Simulation summary

rSCAN predicts that FePdNiPt in P4/mmm, no. 123 (remark: doubtful: it includes the strain energy of another functional's geometry) has a formation energy of -0.16 eV per atom.

PBEsol predicts that ScHfFe4 in F-43m, no. 216 (-3% biaxial strain parallel to (110)) has a net magnetic moment of 0.88 μB per atom.

PBEsol predicts that titanium dioxide (TiO2) in Fd-3m, no. 227 ((110) biaxial strain, ε_∥ = -2.25%, ε_⊥ = 0) has a mean distance to the nearest neighbour of 1.779 Å, a shortest distance from O to its first shell of neighbours of 1.777 Å and a longest distance from O to its first shell of neighbours of 1.782 Å.

LDA predicts that WNb2 in P-3m1, no. 164 ((0001) biaxial strain, ε_∥ = +1%, ε_⊥ = 0) has a calculated band gap of 0.00 eV.

PBE+D3 gives Al3InAs4 in P-43m, no. 215 (+0.5% [110] uniaxial strain) a volume of 24.4 Å³ per atom.

PBE+D3 gives InGaAs2 in P3m1, no. 156 (remark: doubtful: it includes the strain energy of another functional's geometry) a formation energy of -0.26 eV per atom.

PBEsol gives Mn6RuPd in P-6m2, no. 187 (+0.75% biaxial strain parallel to (0001)) a volume of 11.4 Å³ per atom.

MACE-MPA-0 (machine-learned potential) gives Ru5Pt3 in P-6m2, no. 187 (+1% biaxial strain parallel to (0001)) a volume of 14.7 Å³ per atom.